Computed values

tetragonal GePt₂SiTi₂ [P-4m2] | SCAN (remark: doubtful: it includes the strain energy of another functional's geometry) | E_f -1.2 eV per atom
tetragonal lead diselenide [P4₂/mnm] | r²SCAN | E_f 0.0 eV per atom
rhombohedral B₆TaTi₂ [R-3m] | PBE | E_f -1.0 eV per atom
trigonal HgMgTe₃Zn [P3m1] | LDA | E_f -0.4 eV per atom
cubic LuN₄Ti₃ [Pm-3m] | PET-OMAD-S (machine-learned potential) | E_f -1.8 eV per atom
tetragonal GaIn₂N₄Sc [I-4m2] | PBEsol | E_f -0.4 eV per atom
TiHfCAs [P3m1] | PBEsol | E_f -0.8 eV per atom
IrAgCu2 [P4/mmm] | MACE-MPA-0 (machine-learned potential) | E_f 0.2 eV per atom
rhombohedral C₂HfSi [R3m] | rSCAN (remark: doubtful: it includes the strain energy of another functional's geometry) | E_f -0.1 eV per atom
K4I3Cl [Pm-3m] | PBE+D3(BJ) (remark: doubtful: it includes the strain energy of another functional's geometry) | E_f -1.9 eV per atom
rhombohedral CdK₄P₂ [R-3m] | LDA (remark: doubtful: it includes the strain energy of another functional's geometry) | E_f -0.4 eV per atom
CsNa3F4 [Pm-3m] | PBEsol | E_f -2.5 eV per atom